Simulation summary

## amorphous AlF3 model, reaction Al* + 3 F* + 3 H2(g) → Al vacancy + AlH3(g) + 3 HF(g) at a top Al atom (originally bonded to 5 F), surface area of 1.39 nm² per cell
HSE06-D3(BJ)//r2SCAN+rVV10 results
remark: r2SCAN+rVV10 missed its lab check on which materials etch; one site of one small amorphous model
energy of the overall reaction per atom removed: 8.75 eV